First-principles data

According to DFT-HSE06, missing O atom with N added, near the boundary of amorphous Al2O3 on amorphous In3GaZn2O8 (depth in a-In3GaZn2O8 = 2.6 Å, relative to interface 1) (remark: one site in one model; shallow levels aren't counted; includes a wider rearrangement of the stack) has a stable charge state at the VBM of amorphous In3GaZn2O8 of 3 e and a q at EF = E_CBM of amorphous In3GaZn2O8 of -1 e.
According to TASK, V_O with 2 added H near the a-HfO2/a-In3GaZn2O8 interface (depth in a-HfO2 = 0.1 Å, relative to interface 1) (remark: one site in one model; shallow levels aren't counted; the passivant doesn't stay bonded at the defect; a nearby site is lower; a lower state of another sort isn't counted) has a stable charge state at the VBM of amorphous In3GaZn2O8 of 4 e and a q at EF = E_CBM of amorphous In3GaZn2O8 of 2 e.